Simulation summary

Hf4Se5Te3 in Cm, Cm order with 54% unlike pairs | r²SCAN (remark: doubtful: it includes the strain energy of another functional's geometry) | formation energy from the elements: -1.32 eV/atom
SiGe<sub>3</sub> in P3m1, no. 156 | PET-OMAD-S (machine-learned potential) | formation energy from the elements: 0.01 eV/atom
CrTiHfN<sub>3</sub> in I4mm, no. 107 | BLYP | formation energy from the elements: -1.50 eV/atom
PdAuSn4Sb4 in C222 | PBE | formation energy from the elements: -0.04 eV/atom
HfSi<sub>2</sub> (hafnium disilicide) in Fddd, no. 70 | AM05 | formation energy from the elements: -0.67 eV/atom
Au<sub>4</sub>CoAgSn<sub>6</sub> in P3m1, no. 156 | PBE (remark: doubtful: it includes the strain energy of another functional's geometry) | formation energy from the elements: -0.04 eV/atom
MoReSe4 in P-6m2 | LDA (remark: doubtful: it includes the strain energy of another functional's geometry) | formation energy from the elements: -0.41 eV/atom
Pd<sub>4</sub>Pt<sub>2</sub>Si<sub>3</sub> in Amm2, no. 38 | PBE (remark: doubtful: it includes the strain energy of another functional's geometry) | formation energy from the elements: -0.69 eV/atom
GaAl<sub>3</sub>As<sub>3</sub>Sb in Ima2, no. 46 | PBEsol | formation energy from the elements: -0.30 eV/atom
Mg<sub>2</sub>Cd<sub>3</sub>Te<sub>5</sub> in Imm2, no. 44 | MACE-MPA-0 (machine-learned potential) | formation energy from the elements: -0.65 eV/atom
FeTeO3F in P21/c | PBE+U | formation energy from the elements: -1.86 eV/atom
Er<sub>4</sub>CoCd in F-43m, no. 216 | PBE | formation energy from the elements: -0.26 eV/atom
FeCoNi<sub>2</sub> in Pmm2, no. 25 | r²SCAN (remark: doubtful: it includes the strain energy of another functional's geometry) | formation energy from the elements: -0.10 eV/atom
TaCo<sub>6</sub>Ge<sub>6</sub> in P6/mmm, no. 191 | LDA | formation energy from the elements: -0.34 eV/atom
Mg<sub>2</sub>Hg<sub>2</sub>S<sub>3</sub>Se in R3m, no. 160 | PBE | formation energy from the elements: -0.75 eV/atom
WReS<sub>2</sub>Te<sub>2</sub> in P-6m2, no. 187 | PBE+D3(BJ) | formation energy from the elements: -0.34 eV/atom